First-principles data

Compound & Symmetry & Case & Theory & Result \\
\hline
ordered CdSn₀.₅Ge₀.₅O₃ & R3, #146 & biaxial ε∥ = +2.4%, (0001) plane & DFT-LDA & effective mass of electrons 0.12 m0 \\
CoNi₃Si₄ & Pm, #6 & biaxial ε∥ = +1.5%, (010) plane & DFT (PBE) & cell length a 5.303 Å; unit-cell parameter b 3.151 Å; length of lattice vector c 5.813 Å; density 5.937 g/cc; average nearest-neighbor distance 2.288 Å; shortest Ni–neighbor distance in the first coordination shell 2.284 Å \\